Calculated properties

Task: estimate the r2SCAN+rVV10//rev-vdW-DF2 result for the reaction Rh(EtCp)(cod)* → Rh(cyclo[C(CHCH3)CHCHCHCH])(cod)* + H* on Rh(211) precovered with 7.9 NH per nm² (1.78 nm² cell, cod: 1,5-cyclooctadiene) (remark: the same calculation in rev-vdW-DF2 missed its lab check on clean surfaces' barriers; the slab's lower magnetic state isn't used; it binds differently on the clean surface).
Answer: change in apparent activation energy relative to the clean surface, both measured from the gas phase 2.95 eV

Q: What does optB88-vdW//rev-vdW-DF2 give for CH$_3$OH* → CH$_2$OH* + H* on Ru(0001) at a MeCp precoverage of 1.9 nm⁻² (1.59 nm² cell) (remark: the same calculation in rev-vdW-DF2 missed its lab check on clean surfaces' barriers; the clean surface's cell may differ in width)?
A: The change in apparent activation energy relative to the clean surface, both measured from the gas phase is 0.12 eV.